Computed values

Crystal & Space group & expt. & Method & Remark & ΔH_f [eV atom⁻¹] \\
\hline
Ta2WTe3S3 & Cm & - & r2SCAN+D3(BJ) & - & -0.69 \\
Rh3In4 & R-3m & - & PET-OMAD-S (machine-learned potential) & - & -0.41 \\
cubic SrPd4Ag & F-43m, no. 216 & - & PBEsol & - & -0.30 \\
Cu2SiO3 & Cmc21 & - & HSE06 & - & -1.59 \\
orthorhombic Ca3Pt3NiPd2Ge6 & F222, no. 22 & - & MACE-MPA-0 (machine-learned potential) & - & -0.72 \\
YAlSi & I41md & - & PET-MAD-S 1.6 (machine-learned potential) & - & -0.65 \\
triclinic Ti8Fe3CoIn4 & P1, no. 1 & - & BEEF-vdW & doubtful: it includes the strain energy of another functional's geometry & -0.19 \\
tetragonal SrScAs & P4/nmm, no. 129 & - & r2SCAN+SOC & doubtful: it includes the strain energy of another functional's geometry & -1.06 \\
tetragonal WMoCr & P4/nmm, no. 129 & - & mBEEF & doubtful: it includes the strain energy of another functional's geometry & 0.16 \\
rhombohedral Ti2Ni3Cu3 & R32, no. 155 & - & PBEsol & - & -0.29 \\
tetragonal Tl2PtCl4Br2 & I4/mmm, no. 139 & - & r2SCAN & - & -0.94 \\
tetragonal Fe4Co5 & I4/mmm, no. 139 & - & r2SCAN & - & -0.16 \\
monoclinic Mg4Pd5Au4 & C2/m, no. 12 & - & r2SCAN+rVV10 & doubtful: it includes the strain energy of another functional's geometry & -0.52 \\
trigonal dimagnesium silicate (Mg2SiO4) & P-3m1, no. 164 & Mg2SiO4 (forsterite, Pnma): formation enthalpy -2178 kJ/mol (298 K) & HSE06 & - & -2.87 \\
InSb3Se6 & P21/m & - & r2SCAN & doubtful: it includes the strain energy of another functional's geometry & -0.36 \\
orthorhombic Ta2Ti2Mo5 & Fmm2, no. 42 & - & PBEsol & - & -0.11 \\